Computed values

N/Ti-terminated TiN(100) with adsorbed Ti(NH)Cl was studied in rev-vdW-DF2, where its nearest-neighbour Ti_ads–N_surf distance equals 1.90 Å, its shortest Ti-Ti bond length at the adsorbate/surface interface equals 2.82 Å, its nearest-neighbour Cl_ads–Ti_surf distance equals 2.69 Å, its nearest-neighbour N_ads–Ti_surf distance equals 2.06 Å, its Ti–Cl bond length in the adsorbate equals 2.35 Å and its Ti–N bond length in the adsorbate equals 1.83 Å.